Task: estimate the HSE06, as a correction to r²SCAN+rVV10 result for a (1 0 0)-oriented surface of defect chalcopyrite CdAl₂Te₄ (remark: about 0.4 eV less on a face of like energy).
Answer: ionization potential from the HSE06 hybrid functional 6.39 eV and depth of the HSE06 conduction band edge below the vacuum level at the most stable surface 3.93 eV